Formula, Symmetry, Case, Functional, Ionization potential [eV], experimental value
VGaO4, "Cmcm, #63", "(110) surface, 4.6 Å film", SOGGA, 8.26, -
ZnBeS2, "Pna21, #33", "(100) surface, 12.4 Å film", SCAN+rVV10, 6.48, -
Sr2CuCrO3S, P4/nmm, "(100) surface, 7.7 Å film", DFT (r2SCAN), 3.40, -
Bi2BaO6, "Fddd, #70", "(010) surface, 4.0 Å film", DFT (r2SCAN), 6.96, -
PtNa2Se2, "Cmc21, #36", "(100) surface, 3.7 Å film", r²SCAN-L, 4.10, -
AlSb, P42/mnm, "(100) surface, 15.0 Å film", hybrid DFT (HSE06), 5.47, AlSb (F-43m): ionisation energy = 5.2 eV
CsO3Cl, "R3m, #160", "(11-20) surface, 9.5 Å film", AM05, 6.18, -
As, P-3m1, "sheet, 2 layers", r²SCAN+D3(BJ), 5.26, -